| Compound | System | Functional | Remark | Nuclear quadrupole interaction constant C_Q(¹¹⁵In) [MHz] | Electric field gradient asymmetry parameter |
|---|---|---|---|---|---|
| low-density a-InGaZnO4 model with ρ = 4.75 g·cm⁻³ | In atom (with a share of the trapped electrons; neighbours O at 2.12, 2.17 and 2.63 Å; nearest metal Zn at 2.73 Å; 2.98 Å from the defect) at interstitial H (charge -1; as a hydroxyl; nearest metals In at 2.5 Å, Zn at 2.5 Å, In at 2.8 Å, Ga at 2.9 Å and In at 3.0 Å) | r²SCAN | such values missed their lab check, which had only other elements; a learned potential made the glass; metals trap two of the electrons, and in HSE06 such forms are almost never as stable as charge +1 | 426 | 0.77 |